Within HSE, HfIrPdIn in F-43m is found to have a theoretical band gap Eg of 0.00 eV.

Within GGA-PBEsol, IrCoSi2 in Pmn21 (remark: doubtful) is found to have an electron-phonon coupling constant λ of 0.438 and an electron MFP at 300 K of 3.004 nm.

Within r²SCAN, RbIrS2 in R-3m is found to have a me* of 0.39 m₀.

CsMgAgTe2 in Cmme was studied in optPBE-vdW, where its formation energy from the elements equals -0.82 eV per atom.